First-principles data

Task: estimate the PET-MAD-S 1.6 (machine-learned potential) result for AlWN₂ (P3m1).
Answer: incompressibility 244 GPa

Q: What does MS2 give for CuZnTiHf (P4mm)?
A: The DOS within ~0.2 eV of E_F is 0.373 states/eV per atom and the avg. Fermi velocity v_F is 4.610 10⁵ m/s.

Task: estimate the PBEsol result for AlWTa₂ (P4/mmm).
Answer: elastic-constant Debye temperature T_D 329.4 K

Task: estimate the PBEsol result for KCsS (R-3m).
Answer: C13 13.37 GPa, C33 25.23 GPa, C44 10.07 GPa, Poisson's ratio (Voigt–Reuss–Hill average) 0.303, isotropic aggregate V_P 3.035 km s⁻¹ and polycrystalline shear wave velocity 1.612 km s⁻¹

Q: What does PBEsol give for GaScInB₂N₅ (Cm)?
A: The E_form is -0.62 eV atom⁻¹.

Task: estimate the r²SCAN result for Ga₃Co₂Ti₃ (P-62m).
Answer: DOS within ~0.2 eV of E_F 0.454 states/eV per atom

Q: What does MGGAC give for GaAlAsSb (R3m) (-2% biaxial strain in the (0001) plane)?
A: The computed band gap E_g is 0.80 eV.

Task: estimate the LDA result for Mg5S4Te (I-4m2).
Answer: computed band gap E_g 1.61 eV

Task: estimate the PBEsol result for AlGaSb₂ (C2/m).
Answer: lowest optical phonon frequency at Γ (imaginary shown as negative) 36.42 cm^-1, κ_l,avg (300 K) 14.84 W/m·K and lattice thermal conductivity (κ_xx + κ_yy + κ_zz)/3 at 300 K with one isotope per element 15.07 W/m·K

Q: What does PBEsol give for SiGe₂ (P-3m1)?
A: The computed minimum direct band gap is 0.658 eV.

Task: estimate the r2SCAN+D3(BJ)-ATM result for RuMoSi (I4mm).
Answer: in-plane ρ_0 × λ (⊥ c) 8.543 10⁻¹⁶ Ω m² and (ρλ)_c 18.13 10⁻¹⁶ Ω m²

Q: What does GFN1-xTB (tight binding) give for TiSi₃C₄ (P-4m2) (external pressure of 16 GPa)?
A: The atomic volume is 10.5 Å³ per atom.